First-principles data

| crystal | space group | theory | K<sub>0</sub> [GPa] |
|---|---|---|---|
| orthorhombic HfNiPdPt intermetallic | No. 47 | r2SCAN | 214 |
| Ag12Au3Sn | P4/mmm | r2SCAN | 106 |
| rhombohedral Y<sub>2</sub>CO | No. 166 | r2SCAN | 138 |
| tetragonal calcium ruthenium rhodium silicide (CaRuRhSi<sub>2</sub>) | No. 119 | r2SCAN | 129 |
| monoclinic IrLa<sub>4</sub>TeSe<sub>2</sub> | No. 10 | r²SCAN+rVV10 | 65 |
| spinel magnesium indium oxide | - | r2SCAN | 148 |
| tetragonal Ir<sub>5</sub>Mg<sub>2</sub>GeB<sub>2</sub> | No. 127 | r2SCAN | 245 |
| triclinic C<sub>3</sub>H<sub>4</sub>ON<sub>2</sub>S | No. 2 | r²SCAN+rVV10 | 16 |
| hexagonal niobium chromium phosphide (NbCrP) | No. 189 | r2SCAN | 193 |
| MgPd2Zn | P4/mmm | r2SCAN | 127 |
| orthorhombic MnCo<sub>5</sub> intermetallic | No. 65 | r2SCAN | 188 |
| orthorhombic Sc<sub>3</sub>CoCu<sub>2</sub> intermetallic | No. 65 | r2SCAN | 95 |
| Na2MoO4 | Fd-3m | r2SCAN | 60 |
| monoclinic potassium iron molybdenum oxide (KFeMo<sub>2</sub>O<sub>8</sub>) | No. 15 | r²SCAN+U | 28 |
| Ba8Bi4H2O | I4/mmm | r²SCAN+rVV10 | 34 |
| orthorhombic BaLaAg<sub>2</sub> intermetallic | No. 31 | r2SCAN | 36 |
| monoclinic Cu<sub>7</sub>Ag intermetallic | No. 12 | r2SCAN | 152 |
| triclinic CuMn<sub>2</sub>P<sub>3</sub>O<sub>12</sub> | No. 2 | r²SCAN+U | 83 |
| monoclinic NiRu<sub>2</sub>Pt<sub>8</sub> intermetallic | No. 12 | r2SCAN | 261 |
| Y6Se5 | C2/m | r²SCAN+rVV10 | 78 |
| tetragonal strontium nickel platinum silicide (Sr<sub>2</sub>NiPt<sub>4</sub>Si<sub>3</sub>) | No. 115 | r2SCAN | 130 |
| orthorhombic LaCu<sub>5</sub>Ga<sub>7</sub> intermetallic | No. 44 | r2SCAN | 104 |
| cubic Y<sub>4</sub>Ru<sub>3</sub> intermetallic | No. 217 | r2SCAN | 99 |
| tetragonal Ca<sub>5</sub>Mg<sub>4</sub>Al intermetallic | No. 123 | r2SCAN | 29 |